{"compound": "InOCl", "system": "sheet", "method": "optB88-vdW", "ionization energy [eV]": 7.89}
{"compound": "ordered RuGe0.25Si0.75", "space_group": "R3, no. 146", "method": "PBEsol", "computed lowest direct bandgap [eV]": 0.282}
{"compound": "ordered Ge0.75Sn0.25", "space_group": "P3m1, no. 156", "method": "r²SCAN", "lowest ω_opt(Γ) (< 0 if imaginary) [1/cm]": 47.71}
{"compound": "LuTaPtZn", "space_group": "P4mm, no. 99", "method": "r²SCAN", "DOS within ~0.2 eV of EF [states/eV per atom]": 0.637, "average Fermi velocity [10⁵ m/s]": 4.004}
{"compound": "Sc2RuFeO6", "space_group": "C2/m, no. 12", "method": "SevenNet-l3i5 (machine-learned potential)", "remark": "without LO-TO splitting", "maximum zone-center phonon frequency (no LO-TO splitting) [1/cm]": 712}
{"compound": "beta-Si3N4", "space_group": "P63/m", "system": "+2% biaxial strain in the (0001) plane, other dimensions held", "method": "GFN1-xTB (tight binding)", "directionally averaged hole effective mass (harmonic mean) [m_e]": 1.805, "strain energy [meV atom⁻¹]": 13.04, "avg. in-plane stress (+ = tension) [GPa]": 8.830}
{"compound": "Y7GaN8", "space_group": "P-6m2, no. 187", "method": "HSE06", "computed lowest direct bandgap [eV]": 2.074}
{"compound": "B20 CoSi", "space_group": "P213, no. 198", "method": "rev-vdW-DF2", "lowest ω_opt(Γ) (< 0 if imaginary) [1/cm]": 183.0}
{"compound": "ordered Ge0.25Si0.75", "space_group": "P-4m2, no. 115", "method": "PBEsol", "C33 [GPa]": 145.9, "C44 [GPa]": 71.59, "ν_VRH": 0.224, "HV (empirical estimate) [GPa]": 8.957, "longitudinal sound speed in the polycrystalline material [km/s]": 7.267, "aggregate shear-wave velocity VS [km/s]": 4.336}
{"compound": "MoReS4", "system": "nanosheet, +0.75% biaxial strain in its plane", "method": "LDA", "DOS within ~0.2 eV of EF [states/eV per atom]": 0.513, "strain energy [meV atom⁻¹]": 1.502, "mean in-plane 2D stress (positive = tensile) [N/m]": 0.880}
{"compound": "MoCrS4", "space_group": "P-6m2", "system": "+2.4% biaxial strain in the (0001) plane", "method": "PBE+D3(BJ)", "average volume per atom [A^3/atom]": 17.1}
{"compound": "MoRu", "space_group": "P-6m2", "method": "PET-MAD-S 1.6 (machine-learned potential)", "remark": "without LO-TO splitting", "maximum zone-center phonon frequency (no LO-TO splitting) [1/cm]": 148}